Hg$_6$S$_3$Se$_2$Te (P3m1, no. 156) by Stillinger-Weber (force field) => volume 27.3 Å³/atom
gallium(II) telluride, isolated sheet, +1% equibiaxial in-plane strain by PBEsol => energy difference ΔE with respect to the unstrained lattice 1.387 meV atom⁻¹, avg. in-plane σ$_{2D}$ (tension > 0) 0.728 N/m
Te (C2/m) by PW91 (remark: doubtful) => mean density of states in a window of roughly ±0.2 eV centred on E$_F$ 0.186 states/eV per atom
ZrTi$_2$N$_3$ (P$\bar{3}$m1, no. 164), P3m1 configuration, 17% heteroatomic pairs by optB86b-vdW (remark: doubtful: it includes the strain energy of another functional's geometry) => energy relative to the P$\bar{3}$m1 ordering with 33% unlike pairs 1.290 meV atom⁻¹
Fe$_2$PtNi$_9$ (P4/mmm, no. 123), +3% (001) biaxial strain by EAM (force field) => energy difference ΔE with respect to the unstrained lattice 7.235 meV atom⁻¹, average of the two in-plane principal stresses (tension taken as positive) 2.886 GPa
SnGe$_3$O$_8$ (C2/m, no. 12), [001] axis strained uniaxially by -1% by RPBE => directional harmonic mean hole mass ⟨1/m$_h$*⟩⁻¹ 1.374 m_e
zirconium oxide (Pnma, no. 62) by PBEsol => relative energy E$_{rel}$ (reference: C2/m structure) 114.2 meV atom⁻¹
O3-NaRhO$_2$, +1.5% (0001) biaxial strain by PBEsol => energy difference ΔE with respect to the unstrained lattice 4.325 meV atom⁻¹, average of the two in-plane principal stresses (tension taken as positive) 4.533 GPa